First-principles data

formula, space group, case, functional, remark, result
NiSi2, Fm-3m, "(110) surface, 5.7 Å film", PBE, -, electronic DOS in a window of about ±0.2 eV centered on the Fermi energy 0.509 states/eV per atom
WGeSi (110), Cmcm, d_slab = 12.1 Å, PBEsol, -, electronic DOS in a window of about ±0.2 eV centered on the Fermi energy 0.410 states/eV per atom
Nb2CP MAX phase (11-20), -, d_slab = 8.2 Å, rev-vdW-DF2, -, electronic DOS in a window of about ±0.2 eV centered on the Fermi energy 0.628 states/eV per atom
TaCu (11-20), R-3m, d_slab = 9.8 Å, LDA, -, electronic DOS in a window of about ±0.2 eV centered on the Fermi energy 0.795 states/eV per atom
NbMo, -, "(100) slab, thickness ~8 Å, W replacing the outermost Mo atoms", RPBE, doubtful, electronic DOS in a window of about ±0.2 eV centered on the Fermi energy 1.125 states/eV per atom
PtPdCo2 (110), Pmmm, d_slab = 6.5 Å, r2SCAN+rVV10, -, electronic DOS in a window of about ±0.2 eV centered on the Fermi energy 0.898 states/eV per atom; spin polarisation near the Fermi level -69.49 %; largest atomic spin magnetic moment 2.228 μ_B
TaMo4 (110), I4/m, d_slab = 14.9 Å, LDA, -, electronic DOS in a window of about ±0.2 eV centered on the Fermi energy 0.599 states/eV per atom
PbO-type FeTe, -, "freestanding sheet, number of layers: 2", LDA, -, electronic DOS in a window of about ±0.2 eV centered on the Fermi energy 0.794 states/eV per atom; spin polarisation near the Fermi level -5.55 %; largest atomic spin magnetic moment 1.917 μ_B
body-centered cubic Mo (111), -, d_slab = 4.5 Å, r2SCAN, doubtful, electronic DOS in a window of about ±0.2 eV centered on the Fermi energy 0.586 states/eV per atom
NaY2ScS4 (010), C2/m, d_slab = 3.9 Å, r2SCAN, -, electronic DOS in a window of about ±0.2 eV centered on the Fermi energy 0.531 states/eV per atom
Ag, Fm-3m, -, LDA, -, electronic DOS in a window of about ±0.2 eV centered on the Fermi energy 0.249 states/eV per atom; ⟨vF⟩ 14.71 10⁵ m/s
Ti3MoN2, Imm2, "(010) surface, 8.3 Å film", PBEsol, -, electronic DOS in a window of about ±0.2 eV centered on the Fermi energy 0.870 states/eV per atom